compound	symmetry	system	functional	remark	result
amorphous In-Ga-Zn oxide (In:Ga:Zn = 1:1:2)	-	O atom (bonded to 1 In, 1 Ga and 1 Zn; 3.72 Å from the defect) at interstitial H (charge +1; as a hydroxyl; nearest metals Zn at 2.4 Å, Zn at 2.4 Å, Zn at 2.5 Å, In at 2.7 Å and Zn at 2.8 Å)	r²SCAN	such values missed their lab check; a learned potential made the glass; includes a lasting rearrangement of the glass	¹⁷O quadrupolar coupling constant C_Q 4.88 MHz; quadrupolar asymmetry 0.12
nickel disilicide	Fm3̄m, no. 225	migration of the Ge interstitial	r²SCAN	-	QTAIM charge of Ge in the ground-state configuration 0.00 e; magnetic moment of the germanium atom in the minimum-energy configuration 0 μ_B; ground-state relaxation volume 29.9 Å³; nearest germanium-nickel separation in the lowest-energy state 2.37 Å; nearest germanium-silicon separation in the lowest-energy state 2.39 Å
an O vacancy with added Cl near the interface of amorphous La2O3 on amorphous SiO2	-	0.5 Å into the amorphous La2O3 from interface 1	HSE	one site in one model	net spin polarization N↑ − N↓ in charge state +1 0.00 μ_B; shortest bond length of the Cl atom, to Si, charge state +1 2.097 Å; intrinsic atomic orbital charge, Cl atom, q = +1 -0.16 e
H-Ge(111) surface with each top Ge atom singly terminated	-	etch step (*Ge)SiF3 + H2O(g) → *GeH + SiF3(OH)(g) (H2O breaking the last Si-Ge back bond), cell area 1.25 nm²	HSE06-D3(BJ)//r²SCAN+rVV10 with a ωB97M-V cluster correction	r2SCAN+rVV10 missed its lab check on barriers	reaction barrier measured from the adsorbed initial state 1.55 eV; transition state energy E_TS referenced to the free reactants 1.35 eV; reverse barrier height measured from the adsorbed product state 2.33 eV; overall energy barrier (largest increase from any state to a subsequent one, including desorption) 1.55 eV
interstitial O near the interface of amorphous Al2O3 on amorphous In3GaZn2O8	-	2.5 Å into the amorphous In3GaZn2O8 from interface 2, bonded to 1 Ga + 2 In + 1 Zn at charge +1, bonded to 3 In + 1 Zn at charge -2	HSE	one site in one model; not converged with the cell's size; this method missed its lab check	effective correlation energy U for defect charge q = -1 -1.24 eV
amorphous Ga-Zn oxide (Ga:Zn = 2:1)	-	Zn atom (bonded to 4 O; 3.47 Å from the defect) at interstitial H (charge +1; as a hydroxyl; nearest metals Ga at 2.4 Å, Ga at 2.5 Å, Zn at 2.5 Å, Ga at 2.6 Å and Ga at 3.4 Å)	r²SCAN	not checked against measurements; a learned potential made the glass; includes a lasting rearrangement of the glass; without the cell's charged background, about 0.2 eV higher per unit of positive charge; with the core hole its sign may differ	ΔE_B(Zn 1s, initial state) with respect to the pristine-film Zn average 0.33 eV; initial-state ΔBE(Zn 1s) vs. the same atom without the defect 0.07 eV
MgZnSe₂	P4̄m2, no. 115	Ti interstitial defect, atomically ordered alloy	r²SCAN+rVV10 with HSE06 band edges	a lower state may be missing; a further charge may be stable	lowest charge state that is stable 0.00 e
VSi2	P6222	S migration by the interstitial mechanism, on the way S takes a site of Si and pushes that atom out, in the slowest direction, along [001]	r²SCAN+rVV10 + harmonic transition-state theory on rescaled r²SCAN geometries and vibrations	not checked against measurements; an unconverged hop may be higher; most of the impurity would be trapped at vacancies, so a measured diffusivity would be lower; reaching this path from the most stable site may cost more	log10 diffusivity (m²/s, T = 100 °C) -18.6; log10 diffusivity (m²/s, T = 400 °C) -13.1; log10 diffusivity (m²/s, T = 800 °C) -10.5; Arrhenius activation energy E_a of diffusion at 400 °C 0.91 eV; base-10 logarithm of the Arrhenius prefactor for diffusion in m²/s at 400 °C -6.2
gas-phase reaction GaF₂I + HI → GaFI₂ + HF	-	-	transition-state theory with Eckart tunneling on PW6B95-D3(BJ)//ωB97X-D3(BJ)	the same calculation in ωB97M-V missed its lab check on rates; overstated, as the saddle lies below the reactants	log₁₀ of the second-order rate constant (cm³ molecule⁻¹ s⁻¹) in the infinite-pressure limit at 100 °C -11.2; log₁₀ of the second-order rate constant (cm³ molecule⁻¹ s⁻¹) in the infinite-pressure limit at 200 °C -11.6; log₁₀ of the second-order rate constant (cm³ molecule⁻¹ s⁻¹) in the infinite-pressure limit at 300 °C -11.8; log₁₀ of the second-order rate constant (cm³ molecule⁻¹ s⁻¹) in the infinite-pressure limit at 400 °C -12.0
reactant adduct in the vapor-phase protolysis step Hf(CH₃O)Cl₃ + CH₃OH → Hf(CH₃O)₂Cl₂ + HCl	-	multiplicity: singlet	r²SCAN-D4//ωB97X-D3(BJ)	not checked against measurements	ΔH_298 with respect to the isolated reactants -79.5 kJ mol⁻¹
Ni₅Al₃	Cmmm, no. 65	Al self-interstitial, with b the longer of the a and b axes	r²SCAN	not checked against measurements; its lowest form is Al on Ni's site plus Ni interstitial; a lower path may exist; the path runs obliquely to this direction	pressure derivative of the migration enthalpy, ∂H_m/∂p, for hops along b 1.4 Å³; Vineyard prefactor for migration along b 43 THz
IrH(PF₃)₄ on N/Ir(111) at an N precoverage of 3.7 atoms/nm²	-	supercell area of 1.61 nm²	RPBE//rev-vdW-DF2	the same calculation in rev-vdW-DF2 missed its lab check on clean surfaces; an adsorbed state may be short-lived	energy of adsorption (negative = exothermic) 0.54 eV; E_ads − E_ads(clean surface), positive if weaker 0.08 eV
vacant O site near the boundary between Al₂O₃ and GaN(0001)	-	interface 1, GaN (0001) (Ga face)/amorphous Al₂O₃, d = 2.7 Å into the Al₂O₃	r²SCAN	one site in one model; shallow levels aren't counted; includes a wider rearrangement of the stack; a lower structure may be missing	lowest-energy charge state over the entire GaN bandgap 2 e
homogeneous gas-phase silylation step In(CH₃)₃ + Si₂Cl₆ → In(SiCl₃)(CH₃)₂ + SiCl₃CH₃	-	-	r²SCAN-D4//ωB97X-D3(BJ)	not checked against measurements; a lower saddle may exist	TS enthalpy at 298 K relative to separated reactants (singlet pathway, step 2 of 2) 38.8 kJ mol⁻¹
indium gallium oxide (amorphous, 2 In per 1 Ga)	-	O atom (bonded to 3 In and 1 Ga at 2.01 to 2.24 Å), melt-quench model no. 4, without defects	r²SCAN	such values missed their lab check; a learned potential made the glass	¹⁷O quadrupolar coupling constant C_Q -2.35 MHz; quadrupolar asymmetry 0.65
the gas-phase ligand exchange MoOCl4 + Al(N(CH3)2)3 → MoO(N(CH3)2)Cl3 + Al(N(CH3)2)2Cl	-	-	PW6B95-D3(BJ)//ωB97X-D3(BJ) (ωB97X-V for some structures)	not checked against measurements	activation enthalpy ΔH‡ at 298 K for the singlet pathway from isolated reactants -97.4 kJ mol⁻¹
Ga vacancy near the interface between Al₂SiO₅ and GaN(0001)	-	depth 3.5 Å in GaN, interface 1 = Ga-polar (0001) GaN meeting Al₂SiO₅, 4 N nearest neighbours	HSE	one site in one model; this method missed its lab check	trap energy E_T − E_v in GaN band-edge reference, vertical transition -2 → -3 3.09 eV; reorganization energy in the final charge state, q = -2 → -3 0.69 eV; trap energy E_T − E_v in GaN band-edge reference, vertical transition -3 → -2 1.82 eV; reorganization energy in the final charge state, q = -3 → -2 0.59 eV; ΔQ = (Σ m_i ΔR_i²)^½ between charge states -2 and -3 1.8 amu^½ Å
4H-silicon carbide	-	Si-site Ga next to a vacant Si site, Si(h)–Si(h) pair, M = 2 μB (q = -1), M = 3 μB (q = -2)	HSE	the same atoms are lower as another defect; the spin is unsure; may be a broken-symmetry spin state; the pair isn't bound at some charges	ΔQ in the one-dimensional configuration coordinate diagram (-1/-2) 0.66 amu^½ Å; ΔR_max between charge states -1 and -2 0.06 Å
F-bearing fluorinated hexagonal La₂O₃(0001), restructured, after each of 2.5 O per nm² was replaced by 2 F	-	reaction O(surface) + F2(g) → 2 F(surface) + 1/2 O2(g), 1.20 nm² supercell	HSE06//r²SCAN+rVV10	not checked against measurements; a rebuilt layer, which a real surface needn't reach	mean differential reaction energy over the range from zero to this coverage -5.23 eV
CNH₂* dissociation to CNH* + H* on the Ti₅Si₃(0001) surface exposing both Si and Ti	-	-	harmonic transition-state theory on RPBE//rev-vdW-DF2	the program warned about an electronic state; an adsorbed atom has sunk below the surface; the barrier may be too low, as DFT didn't follow the whole path	300 °C reverse rate constant per site at unit coverages, log10(k/s⁻¹) -3.5
wurtzite Al₀.₆₇Sc₀.₃₃N doped with 16.7% Y on the cation sites	-	Al₂₄Sc₁₆Y₈N₄₈ SQS (one configuration), (0001) film strained biaxially by +2%, homogeneous +P to -P or reverse switching through the layered hexagonal structure	GGA-PBEsol	-	P_s along c (ΔP/2) 66.2 μC/cm2
gas-phase protolysis Si(CH3)3(N(CH3)2) + CH3C(O)OH → Si(CH3)2(N(CH3)2)(OC(CH3)(O)) + CH4	-	-	r²SCAN-D4//ωB97X-D3(BJ)	the same calculation in ωB97M-V missed its lab check on activation energies	activation enthalpy ΔH‡ at 298 K for the singlet pathway from isolated reactants 131.3 kJ mol⁻¹
indium zinc oxide (amorphous, 2 In per 1 Zn)	-	In atom (bonded to 6 O; 3.07 Å from the defect) at an O vacancy with one H 4.4 Å away (charge -1; as H on metal; the missing O was bonded to 2 In and 2 Zn; the metals nearest to the vacant site are In at 1.8 Å, In at 2.0 Å, Zn at 2.2 Å, Zn at 3.2 Å and In at 3.5 Å)	LAK on r²SCAN geometries	such values missed their lab check, which had only other elements; a learned potential made the glass; the structure isn't a minimum in HSE06; it may ionize in a larger cell; metals trap two of the electrons, and in HSE06 such forms are almost never as stable as charge +1	¹¹⁵In NMR quadrupolar coupling parameter C_Q 110 MHz
gaseous SnF2(OH)	-	name: difluoro(hydroxo)tin	binary-encounter-Bethe (BEB) theory on G0W0 levels//ωB97X-D3(BJ)	this method missed its lab check	peak electron-impact total ionization cross section (TICS) 7.72 Å²
N₂* dissociation into 2 N* on the Al/Ru-terminated RuAl(110) surface	-	-	harmonic transition-state theory on rev-vdW-DF2	this method missed its lab check on barriers	log10 of the forward rate coefficient in s⁻¹ at 200 °C -7.4; log10 of the forward rate coefficient in s⁻¹ at 300 °C -4.0; log10 of the forward rate coefficient in s⁻¹ at 400 °C -1.7; 300 °C reverse rate constant per site at unit coverages, log10(k/s⁻¹) -10.7; log10 of the reactive uptake coefficient per gas-surface collision at T = 300 °C -11.6
gas-phase reaction Hf(CH3O)(MeCp)2(CH3) + HOSiH2OSiH2OH → Hf(OSiH2OSiH2OH)(CH3O)(MeCp)(CH3) + MeCpH	-	path: direct proton transfer from the second OH; second reactant: a molecular model of a pair of neighbouring silanols; surface modeled: silica; MeCpH: 1-methylcyclopentadiene	transition-state theory with Eckart tunneling on r²SCAN-D4//ωB97X-D3(BJ)	not checked against measurements; part of the path wasn't followed, so the barrier may be higher	log₁₀ of the second-order rate constant (cm³ molecule⁻¹ s⁻¹) in the infinite-pressure limit at 100 °C -18.4; log₁₀ of the second-order rate constant (cm³ molecule⁻¹ s⁻¹) in the infinite-pressure limit at 200 °C -18.2; log₁₀ of the second-order rate constant (cm³ molecule⁻¹ s⁻¹) in the infinite-pressure limit at 300 °C -18.1; log₁₀ of the second-order rate constant (cm³ molecule⁻¹ s⁻¹) in the infinite-pressure limit at 400 °C -18.0
orthorhombic (Pca2_1) Hf₀.₅Zr₀.₅O₂(111) ferroelectric capacitor with Ru(0001) electrodes at zero bias	-	6 cation planes thick, ordered alloy, hcp Ru strained to fit the film, single domain, polarization counted from cubic fluorite, with Ga in place of all the outermost cations and 1/2 O removed for each outermost cation at its top interface, polarized toward the top interface, planes counted from the interface that the polarization points away from	r²SCAN+rVV10	not checked against measurements; an interface reacted	DOS at the Fermi level in cation layer 1 0.081 per eV per cation; DOS at the Fermi level in cation layer 2 0.0046 per eV per cation; DOS at the Fermi level in cation layer 3 0.00022 per eV per cation; DOS at the Fermi level in cation layer 4 0.00036 per eV per cation; DOS at the Fermi level in cation layer 5 0.0095 per eV per cation; DOS at the Fermi level in cation layer 6 0.060 per eV per cation
amorphous In-Ga-Zn oxide (In:Ga:Zn = 1:4:1)	-	102 O atoms, defect-free, quenched sample 6	r²SCAN	not checked against measurements; a learned potential made the glass	mean initial-state ΔE_B(O 1s) of the 10 atoms bonded to 1 In, 1 Ga and 1 Zn (vs. mean of all O) -0.43 eV
one Ta atom on free-standing pristine monolayer 1H-WSe2, at 6% biaxial tension	-	where it lands	r²SCAN+rVV10	this method missed its lab check	perpendicular distance from the mid-plane of the sheet 3.04 Å
orthorhombic (Pca2_1) Hf₀.₅Zr₀.₅O₂(001) ferroelectric capacitor with Mo(110) electrodes at zero bias	-	8 cation planes thick, ordered alloy, bcc Mo strained to fit the film, abrupt single-domain model, polarization counted from cubic fluorite, polarized from bottom to top, with one O vacancy between cation planes 7 and 8 from the bottom, on a site that is threefold in the bulk, one per 79 Å², neutral cell	PBEsol on r²SCAN+rVV10 geometries	not checked against measurements	ΔE_vac (ref. O₂, 0 K, uncorrected) 5.67 eV
zinc-blende gallium phosphide	-	P-site O next to Ga-site Zn, most stable geometry for each charge state	DD-r²SCAN	the pair may not be bound; not checked against measurements	lowest principal elastic dipole moment at charge -2 and E_F = E_v (positive sign: defect expands the lattice) -15.8 eV; intermediate principal value of the elastic dipole tensor (positive = expansive) for charge state -2, Fermi level at the VBM -10.7 eV; largest eigenvalue of the defect force-dipole tensor at charge -2, with the Fermi level at the valence band edge (positive when the defect expands the lattice) 2.4 eV
CoCp(CO)2 adsorbed on a free monolayer of MoS2, with one top S in 16 missing	-	molecular adsorbate, areal density 0.72 nm⁻²	r²SCAN+rVV10	at best metastable, as a reacted form is lower in r2SCAN+rVV10	minimum non-bonding separation of adsorbate Co from surface S 3.71 Å